Calculated properties

[r²SCAN] orthorhombic BaCl2 (Pnma) (remark: without LO-TO splitting): highest-frequency Γ mode without LO–TO splitting = 204 cm⁻¹
[MACE-MPA-0 (machine-learned potential)] Ti₃S₄Te₂ (P-3m1) (remark: doubtful: it includes the strain energy of another functional's geometry): heat of formation = -1.01 eV/atom